Computed values

Task: estimate the r2SCAN result for MgCo5Zn7 [Imm2].
Answer: cobalt 3d density of states at the Fermi energy per eV per cobalt atom 0.36 and zinc 3d density of states at the Fermi energy per eV per zinc atom 0.006

Q: What does r2SCAN give for NiHf4S8 [C2/m]?
A: The nickel 3d density of states at the Fermi energy per eV per nickel atom is 0.99, the hafnium 5d density of states at the Fermi energy per eV per hafnium atom is 0.39 and the sulfur 3p density of states at the Fermi energy per eV per sulfur atom is 0.066.

Q: What does r2SCAN give for Ti6In2N [I4/mmm]?
A: The titanium 3d density of states at the Fermi energy per eV per titanium atom is 0.76, the indium 5s density of states at the Fermi energy per eV per indium atom is 0.003, the indium 5p density of states at the Fermi energy per eV per indium atom is 0.051 and the nitrogen 2p density of states at the Fermi energy per eV per nitrogen atom is 0.057.

Task: estimate the r2SCAN result for Sr2MnRh4Sn3 [P-4m2].
Answer: strontium 4d density of states at the Fermi energy per eV per strontium atom 0.34, manganese 3d density of states at the Fermi energy per eV per manganese atom 0.19, rhodium 4d density of states at the Fermi energy per eV per rhodium atom 0.39, tin 5s density of states at the Fermi energy per eV per tin atom 0.057 and tin 5p density of states at the Fermi energy per eV per tin atom 0.41

Task: estimate the r2SCAN result for HfCrSi [P-62m].
Answer: hafnium 5d density of states at the Fermi energy per eV per hafnium atom 0.29, chromium 3d density of states at the Fermi energy per eV per chromium atom 0.56 and silicon 3p density of states at the Fermi energy per eV per silicon atom 0.085

Q: What does r2SCAN give for TiTa3Mo4 [P4/mmm]?
A: The titanium 3d density of states at the Fermi energy per eV per titanium atom is 1.14, the tantalum 5d density of states at the Fermi energy per eV per tantalum atom is 0.55 and the molybdenum 4d density of states at the Fermi energy per eV per molybdenum atom is 1.05.

Q: What does r2SCAN give for Ba5Al5Si [P-6m2]?
A: The barium 5d density of states at the Fermi energy per eV per barium atom is 0.25, the aluminum 3p density of states at the Fermi energy per eV per aluminum atom is 0.28 and the silicon 3p density of states at the Fermi energy per eV per silicon atom is 0.38.

Task: estimate the r2SCAN result for Sc2Ru2C3 [C2/m].
Answer: scandium 3d density of states at the Fermi energy per eV per scandium atom 0.46, ruthenium 4d density of states at the Fermi energy per eV per ruthenium atom 0.68 and carbon 2p density of states at the Fermi energy per eV per carbon atom 0.21

Q: What does r2SCAN give for Ca2Co17 [R-3m]?
A: The calcium 3d density of states at the Fermi energy per eV per calcium atom is 0.26 and the cobalt 3d density of states at the Fermi energy per eV per cobalt atom is 0.66.

Task: estimate the r2SCAN result for Mg2Pd5Bi [Pbam].
Answer: palladium 4d density of states at the Fermi energy per eV per palladium atom 0.30, bismuth 6s density of states at the Fermi energy per eV per bismuth atom 0.11 and bismuth 6p density of states at the Fermi energy per eV per bismuth atom 0.52

Task: estimate the r2SCAN result for Mg3Rh3Sn [R-3m].
Answer: rhodium 4d density of states at the Fermi energy per eV per rhodium atom 0.14, tin 5s density of states at the Fermi energy per eV per tin atom 0.009 and tin 5p density of states at the Fermi energy per eV per tin atom 0.31

Q: What does r2SCAN give for W4Mo3 [C2/m]?
A: The tungsten 5d density of states at the Fermi energy per eV per tungsten atom is 0.37 and the molybdenum 4d density of states at the Fermi energy per eV per molybdenum atom is 0.45.

Task: estimate the r2SCAN+rVV10 result for BaAuSb [P-6m2].
Answer: barium 5d density of states at the Fermi energy per eV per barium atom 0.19, gold 5d density of states at the Fermi energy per eV per gold atom 0.010, antimony 5s density of states at the Fermi energy per eV per antimony atom 0.004 and antimony 5p density of states at the Fermi energy per eV per antimony atom 0.059

Task: estimate the r2SCAN result for Sc4Hf2Sn3C3 [C2/c].
Answer: scandium 3d density of states at the Fermi energy per eV per scandium atom 0.44, hafnium 5d density of states at the Fermi energy per eV per hafnium atom 0.45, tin 5s density of states at the Fermi energy per eV per tin atom 0.026, tin 5p density of states at the Fermi energy per eV per tin atom 0.20 and carbon 2p density of states at the Fermi energy per eV per carbon atom 0.035

Q: What does r2SCAN give for YbCuAl [P-62m]?
A: The ytterbium 5d density of states at the Fermi energy per eV per ytterbium atom is 0.73, the ytterbium 4f density of states at the Fermi energy per eV per ytterbium atom is 1.26, the copper 3d density of states at the Fermi energy per eV per copper atom is 0.10 and the aluminum 3p density of states at the Fermi energy per eV per aluminum atom is 0.60.

Q: What does r2SCAN give for Cu2AlSe2S [Cc]?
A: The copper 3d density of states at the Fermi energy per eV per copper atom is 0.71, the aluminum 3p density of states at the Fermi energy per eV per aluminum atom is 0.050, the selenium 4p density of states at the Fermi energy per eV per selenium atom is 0.61 and the sulfur 3p density of states at the Fermi energy per eV per sulfur atom is 0.57.